Computed values

## aminated monoclinic HfO2(001), with 3.8 bridging NH2 and 3.8 bridging OH per nm², surface Hf atom (bonded to 6 O and N; 1.6 Å below the surface's top heavy atom; one of 4 alike)
HSE06 ΔSCF on r2SCAN+rVV10 geometries results
remark: its lab check passed, but had no case like this; the surface is metastable, as it has a lower form; less sure for a transition metal in a compound
core-level Hf 4f7/2 binding-energy shift (relative to the substrate's own line): 0.01 eV